First-principles data

At the optB88-vdW level, ordered In0.2Ga0.6Al0.2N (Imm2) shows a calculated minimum vertical band gap of 1.297 eV.

According to PET-OMAD-S (machine-learned potential), BaP2B2O7 (R-3m) has a modulus of rigidity (Hill average) of 67.83 GPa, a Hill-averaged Young's modulus of 168.0 GPa, an isotropic Poisson ratio (VRH) of 0.238, a longitudinal acoustic velocity (polycrystalline average) of 7.193 km s⁻¹, a polycrystalline transverse sound velocity of 4.215 km s⁻¹ and a Debye temperature from elastic constants of 606.6 K.

At the rev-vdW-DF2 level, Sc3Te2Se (P-3m1) (uniaxial [0001] strain of -1.5%) shows a volume per atom of 23 Å^3/atom.

According to MS2, PtZn2Cu (Cmmm) has an electronic DOS in a window of about ±0.2 eV centered on the Fermi energy of 0.279 states/eV per atom and a ⟨vF⟩ of 8.575 10⁵ m/s.

According to BEEF-vdW, Li2CsCl3 (Immm) (on the lattice of Li2TlCl3) has a calculated band-gap energy of 5.8 eV.

According to DFT-HSE06, AuGeTaO5 (C2/c) (on the lattice of AgGeTaO5) has a calculated minimum vertical band gap of 2.622 eV.

According to DFT-PBEsol, ordered AlAs0.5Sb0.5 (R3m) has a hole effective mass mh* harmonically averaged over directions of 0.220 m₀, a modulus of rigidity (Hill average) of 32.98 GPa, a Hill-averaged Young's modulus of 83.82 GPa, an elastic stiffness constant C11 of 110.0 GPa and an elastic stiffness constant C12 of 37.94 GPa.

According to r²SCAN+D3(BJ)-ATM, Cs3RbSe2 (P-4m2) (at 0.5 GPa) has a static dielectric constant ε0 of 6.

According to DFT-PBEsol, ordered Ba0.5Ca0.5ZnAg (P-3m1) has a formation energy per atom of -0.3 eV atom⁻¹.

According to DFT-r2SCAN, PbSi7 (Cmm2) (remark: without LO-TO splitting) has a highest optical phonon frequency at Γ of 511 cm^-1.

At the DFT-PBEsol level, BaAu2O4 (I4_1/a) shows a formation energy per atom of -1.2 eV atom⁻¹.

According to TPSS, CrB-type ScSi (uniaxial [010] strain of -1%) has an electronic DOS in a window of about ±0.2 eV centered on the Fermi energy of 0.518 states/eV per atom and a ⟨vF⟩ of 4.337 10⁵ m/s.